Computed values

ScGaAlN3 (I4mm), -3% biaxial strain in the (001) plane, other dimensions held by LDA → hole mass (harmonic mean over directions) 0.254 m_e, energy relative to the unstrained cell 31.43 meV/atom, mean in-plane stress, positive in tension -19.21 GPa
Ca2ZrGeO6 (Amm2, orthorhombic) by PBEsol → hole mass (harmonic mean over directions) 1.673 m_e
YLuTa2O8 (P2, monoclinic) by mBJ → hole mass (harmonic mean over directions) 3.572 m_e
Tl2InI3 (Cmmm), at 3 GPa by LAK → hole mass (harmonic mean over directions) 0.304 m_e
NaLa2FeO6 (R-3, rhombohedral), (11-20) biaxial strain, ε = +2% by PBEsol → hole mass (harmonic mean over directions) 2.808 m_e, largest spin moment on one atom 2.327 μB, energy relative to the unstrained cell 4.666 meV/atom, mean in-plane stress, positive in tension 2.964 GPa
Li2BiSbO6 (R3, rhombohedral) by r2SCAN → hole mass (harmonic mean over directions) 2.107 m_e
Mg5ZnSe6 (Cmmm) by PBEsol → hole mass (harmonic mean over directions) 0.474 m_e, shear modulus (Hill average) 44.11 GPa, Young's modulus (Hill average) 108.7 GPa, Poisson's ratio (Hill average) 0.232, longitudinal speed of sound in a polycrystal 5.247 km/s
In3Al4P3As4 (R3m), at 3 GPa by PBE+D3(BJ) → hole mass (harmonic mean over directions) 0.283 m_e